DFT results

O vacancy with 2 added F atoms near the amorphous SiO2/amorphous InGaZnO4 interface, d_int = 0.3 Å (in a-SiO2, from interface #1)
functional: DFT-HSE06
remark: one site in one model; its depth differs with its charge; not checked against measurements
binding energy of 2 F relative to free atoms (positive = bound), in charge state 0 before and after: 9.60 eV

missing oxygen atom with 2 added fluorine atoms near the interface of o-HfO2(100) on a-SiO2, located 0.3 Å inside the orthorhombic HfO2 layer from interface 1
functional: DFT-r2SCAN
remark: one site in one model; not checked against measurements
binding energy of 2 F relative to free atoms (positive = bound), in charge state +2 before and after: 6.27 eV
binding energy of 2 F relative to free atoms (positive = bound), in charge state 0 before and after: 10.94 eV
binding energy (positive if bound) relative to 2 free F atoms (Fermi level at the VBM of orthorhombic HfO2): 6.27 eV
binding energy (positive if bound) relative to 2 free F atoms (Fermi level at mid-gap of orthorhombic HfO2): 9.94 eV
binding energy (positive if bound) relative to 2 free F atoms (Fermi level at the CBM of orthorhombic HfO2): 9.69 eV

2 F added to a regular As-As bond near the interface of Al2O3 on the As-terminated (001) face of In0.5Ga0.5As, in the In0.5Ga0.5As, 1.2 Å away from interface 1 with Al2O3, top (001) face, arsenic termination
functional: DFT-HSE06
remark: one site in one model; the passivant doesn't stay bonded at the defect; the defect moves or rebonds away from this site; includes a wider rearrangement of the stack; not checked against measurements
binding energy of 2 F relative to free atoms (positive = bound), in charge state 0 before and after: 9.55 eV
E_bind (positive = bound) referenced to 2 F atoms in vacuum, E_F = E_V of In0.5Ga0.5As: 9.55 eV
E_b(2 F), free-atom reference, positive if bound, E_F = E_VBM + E_g/2 of In0.5Ga0.5As: 9.55 eV
energy released on binding 2 free F atoms, E_F = E_CBM of In0.5Ga0.5As: 9.55 eV